AlGaBi$_{2}$ (space group P-4m2); TPSS; DOS within ~0.2 eV of E$_{F}$ 0.305 states/eV per atom
perovskite strontium cobaltite, collinear AFM, moments changing sign from one (110) plane to the next; GGA-PBE; calculated density 5.663 g/cm^3; average nearest-neighbor distance 2.071 Å [expt.: SrCoO3 (perovskite, Pm-3m): density 5.605 g/cm³ (from unit-cell volume)]
Ba$_{2}$LaNbO$_{6}$ (space group C2/m), -1.5% isotropic strain within the (010) plane; PET-OMat-S (machine-learned potential); elastic strain energy 5.145 meV/atom; mean in-plane stress σ$_{∥}$ (positive = tensile) -3.394 GPa
rhombohedral double perovskite Ba$_{2}$BiTaO$_{6}$, -1% isotropic strain within the (0001) plane; GGA-PBEsol; cell volume per atom 15.5 A^3/atom
AlBP$_{2}$ (space group Pm), ε_[001] = -1%, uniaxial; CHGNet 0.3.0 (machine-learned potential); cell volume per atom 15.7 A^3/atom
rock-salt HgS (space group Fm-3m); r²SCAN; calculated density 9.144 g/cm^3; average nearest-neighbor distance 2.764 Å; unit-cell edge length a 5.529 Å; shortest Hg–X distance (X any atom) 2.764 Å [expt.: HgS (trigonal, red, P3121): density 8.1 g/cm³ (293 K)]
GeSc$_{2}$Te$_{4}$, two-dimensional crystal, uniaxially strained by +2.4% along a shortest lattice vector, transverse dimensions unchanged; HSE; theoretical energy gap 1.38 eV
WMo (space group Imma); EAM (force field); cell volume per atom 15.9 A^3/atom